Calculated properties

formula; space group; functional; result
Dy3CoGaSe7; P63; r2SCAN meta-GGA; "mean Bader charge (Dy) 1.91 e; mean Bader charge (Co) 0.82 e; mean Bader charge (Ga) 1.09 e; mean Bader charge (Se) -1.09 e"
Na₂ScTiS₄; P2/m; r2SCAN meta-GGA; "mean Bader charge (Na) 0.86 e; mean Bader charge (Sc) 1.87 e; mean Bader charge (Ti) 1.75 e; mean Bader charge (S) -1.34 e"